Simulation summary

MnGaSn (I4/mmm) / v2-sregTM / magnetic moment: 0.74 μB/atom